Simulation summary

formula & space group & system & measured & method & remark & result \\
\hline
Pb4 Sn1 Te5 & I4/mmm, No. 139 & (100) facet, film thickness 9.1 Å & Pb0.8Sn0.2Te (alloy, Fm-3m): band gap 0.21 eV (300 K, p-type, near-surface region, from extrapolation of capacitance curve, electrolyte capacitance-voltage) & DFT (r2SCAN) & - & calculated direct band gap 0.927 eV \\
Sb4 Ta5 & I4/m, No. 87 & (001) facet, film thickness 5.3 Å & - & hybrid DFT (HSE06) & - & calculated band gap 0.00 eV \\
antifluorite Mg$_{2}$C & - & Pd substitutional on Mg, 3.85% Pd substitution & - & PBEsol+DMFT & - & largest long-lived d-shell local moment in the paramagnetic state 0.038 μB; maximum instantaneous local moment of a d shell 0.490 μB \\
As2 Ba1 Ir1 Ru1 & I$\bar{4}$m2, No. 119 & (100) facet, film thickness 6.1 Å & - & PET-MAD-S 1.6 (machine-learned potential) & - & E$_{surf}$ 1.34 J m-2 \\
B2 Ru1 & Pmmn, No. 59 & Ga substitutional on B, 25% Ga substitution & - & DFT-LDA & - & density of states N(E) averaged over approximately E$_{F}$ ± 0.4 eV 0.308 states/eV per atom \\
Ti2W2C3 & C2/m & - & - & DFT-LDA & - & density of states N(E) averaged over approximately E$_{F}$ ± 0.2 eV 0.351 states/eV per atom \\
Rh4 Si2 Y1 & P4$_{2}$/mnm, No. 136 & neutral Y vacancy, 28-atom simulation cell & - & MVS & - & density of states N(E) averaged over approximately E$_{F}$ ± 0.4 eV 0.725 states/eV per atom \\
In4 Ir1 Pt1 Sc2 & Amm2, No. 38 & neutral Sc vacancy (next to 2 Ir), 24-site supercell, all Δμ = 0 relative to the elemental phases & - & PET-MAD-S 1.6 (machine-learned potential) & - & formation energy 2.54 eV \\
Mg5 Rh6 Sn1 & Cmmm, No. 65 & (010) facet, film thickness 19.7 Å & - & r²SCAN+D3(BJ) & doubtful & density of states N(E) averaged over approximately E$_{F}$ ± 0.2 eV 0.449 states/eV per atom \\
Bi2 Sb1 Te1 & R$\bar{3}$m, No. 166 & (10$\bar{1}$0) facet, film thickness 4.0 Å & - & DFT (r2SCAN) & - & vacuum work function 4.67 eV \\
Co2PdNi & P-6m2 & - & - & SCAN+rVV10 & - & density of states N(E) averaged over approximately E$_{F}$ ± 0.4 eV 1.002 states/eV per atom; spin polarisation near the Fermi level -69.12 %; maximum local spin moment 2.023 μB \\
V2Mo & I4/mmm & (110) surface, 8.5 Å film & - & mBEEF & - & vacuum work function 4.71 eV \\
Ca4Zn4As3PH4 & Cm & - & - & hybrid DFT (HSE06) & - & calculated band gap 1.67 eV \\
Ca1 Cu2 S2 & P$\bar{3}$m1, No. 164 & Se substitutional on S, on 1 of 18 sublattice sites & - & DFT (PBEsol) & - & calculated maximum gap around the Fermi energy 1.145 eV; calculated gap between the highest occupied and lowest unoccupied levels 1.145 eV \\
Fe2NiAs & I4/mmm & (100) surface, 3.5 Å film & - & PBEsol+DMFT & - & largest long-lived d-shell local moment in the paramagnetic state 2.564 μB; maximum instantaneous local moment of a d shell 2.772 μB \\
Ag1 Al2 Zr2 & P4/mbm, No. 127 & (100) facet, film thickness 6.6 Å & - & r²SCAN+SOC & - & vacuum work function 3.76 eV \\